DFT results

1. LiAu5O8 [P-4m2, tetragonal]: r2SCAN density 10.20 g/cm³, energy above competing phases 69 meV/atom, cohesive energy 3.28 eV/atom
2. Na4OI2 [I4/mmm]: r2SCAN density 3.50 g/cm³, energy above competing phases -7 meV/atom, cohesive energy 2.84 eV/atom
3. KY2SbTe2 [P-3m1]: r2SCAN density 4.88 g/cm³, energy above competing phases 7 meV/atom, cohesive energy 4.27 eV/atom
4. Ti4H5 [P-42m, tetragonal]: r2SCAN density 4.03 g/cm³, energy above competing phases 10 meV/atom, cohesive energy 3.83 eV/atom, states at Fermi level 0.51 per eV per atom
5. Li3CuS2 [Pn-3m, cubic]: r2SCAN+rVV10 density 2.84 g/cm³, energy above competing phases 30 meV/atom, cohesive energy 3.68 eV/atom
6. PbAuI3 [R-3, rhombohedral]: r2SCAN+rVV10 density 6.90 g/cm³, energy above competing phases 59 meV/atom, cohesive energy 2.65 eV/atom
7. LiCu3Be2 [C2221, orthorhombic], ISPIN = 1: r2SCAN density 5.52 g/cm³, cohesive energy 3.50 eV/atom, states at Fermi level 0.32 per eV per atom
8. Rb2MnO3 [C2/c]: r2SCAN+U density 4.34 g/cm³
9. Hf2C [Fd-3m, cubic]: r2SCAN density 12.41 g/cm³, energy above competing phases 8 meV/atom, cohesive energy 7.55 eV/atom, states at Fermi level 0.32 per eV per atom
10. BaMn2N2 [P-3m1, trigonal]: r2SCAN density 6.19 g/cm³, energy above competing phases 112 meV/atom, cohesive energy 4.18 eV/atom, states at Fermi level 0.25 per eV per atom
11. KBaF3 [R3c]: r2SCAN density 3.55 g/cm³, cohesive energy 4.69 eV/atom
12. Eu2PH [R-3m, rhombohedral]: r2SCAN density 6.05 g/cm³, energy above competing phases 103 meV/atom, cohesive energy 3.53 eV/atom, states at Fermi level 0.70 per eV per atom
13. CaAuSb [F-43m]: HSE06 density 7.69 g/cm³
14. Cs7Sn2I8Br3 [P4/mmm, tetragonal]: r2SCAN+rVV10 density 4.65 g/cm³, energy above competing phases 70 meV/atom, cohesive energy 2.87 eV/atom
15. ThGeSb [P4/nmm]: r2SCAN density 8.64 g/cm³, energy above competing phases 167 meV/atom, cohesive energy 4.77 eV/atom, states at Fermi level 0.51 per eV per atom
16. K3NbSe4 [I-43m, cubic]: PBE density 3.24 g/cm³, cohesive energy 3.62 eV/atom
17. YIrSn [P-62m, hexagonal], ISPIN = 1: r2SCAN density 10.49 g/cm³, cohesive energy 5.74 eV/atom, states at Fermi level 0.79 per eV per atom
18. WCoSi [Cmcm, orthorhombic]: PBE density 12.24 g/cm³, energy above competing phases -12 meV/atom, cohesive energy 6.41 eV/atom, states at Fermi level 0.66 per eV per atom
19. Zr2HgS [R-3m, rhombohedral]: r2SCAN density 8.50 g/cm³, energy above competing phases 69 meV/atom, cohesive energy 4.68 eV/atom, states at Fermi level 0.49 per eV per atom
20. YHSe [P-6m2, hexagonal]: r2SCAN density 5.61 g/cm³, energy above competing phases -89 meV/atom, cohesive energy 4.66 eV/atom
21. GeS2OF6 [P1]: r2SCAN+D4 density 2.77 g/cm³, energy above competing phases 167 meV/atom
22. (P4NHS4)(NH3) [P1]: r2SCAN+D4 density 1.95 g/cm³
23. caesium difluorophosphate [I41md, tetragonal]: r2SCAN+rVV10 density 3.53 g/cm³, energy above competing phases 26 meV/atom, cohesive energy 4.70 eV/atom
24. CuTe2I [C2221]: r2SCAN+D3 density 5.62 g/cm³, energy above competing phases 31 meV/atom